First-principles data

Task: estimate the GGA-PBEsol result for Ta₂Si (space group I4/mcm, No. 140).
Answer: DOS within ~0.2 eV of EF 0.559 states/eV per atom, isotropic shear modulus μ (Hill approximation) 115.9 GPa, Young's modulus E in the Hill approximation 297.5 GPa, single-crystal elastic constant C11 355.0 GPa, single-crystal elastic constant C12 179.4 GPa and single-crystal elastic constant C13 158.8 GPa

Task: estimate the MS2 result for MgPtCuPb (space group F4̄3m, No. 216).
Answer: DOS within ~0.2 eV of EF 0.284 states/eV per atom and mean Fermi speed 8.603 10⁵ m/s

Task: estimate the r²SCAN result for TiMo2NbC4 (space group Pmm2).
Answer: DOS within ~0.2 eV of EF 0.414 states/eV per atom

Task: estimate the HISS+SOC result for LaAg₃Si₂ (space group Cmmm, No. 65) (constrained to the LaAg₃Al₂ lattice).
Answer: DOS within ~0.2 eV of EF 0.327 states/eV per atom

Q: What does GGA-PBEsol give for Ta₄Pt₃ (space group P6/mmm, No. 191) (constrained to the Ta₄Co₃ lattice) (remark: doubtful)?
A: The DOS within ~0.2 eV of EF is 0.450 states/eV per atom.

Task: estimate the r²SCAN result for Heusler ZrPd₂In.
Answer: DOS within ~0.2 eV of EF 0.652 states/eV per atom, mean Fermi speed 4.182 10⁵ m/s, isotropic shear modulus μ (Hill approximation) 38.25 GPa, Young's modulus E in the Hill approximation 105.9 GPa, single-crystal elastic constant C11 175.8 GPa and single-crystal elastic constant C12 140.6 GPa

Task: estimate the HSE result for Cu₃Sn (space group P6₃/mmc, No. 194) (under +2.25% shear between [11̄00] and [112̄0]).
Answer: DOS within ~0.2 eV of EF 0.195 states/eV per atom, elastic strain energy 0.246 meV atom⁻¹ and shear stress σs 0.479 GPa

Q: What does r²SCAN give for Ca₂ZnSnN (space group P4/mmm, No. 123)?
A: The DOS within ~0.2 eV of EF is 0.316 states/eV per atom, the ħω_p (directional average) is 3.419 eV, the free-carrier plasma energy in the ab plane is 2.058 eV, the unscreened plasma frequency along c is 5.157 eV, the directionally averaged resistivity–mean free path product is 25.34 10⁻¹⁶ Ω m² and the bulk resistivity × MFP, basal plane is 43.95 10⁻¹⁶ Ω m².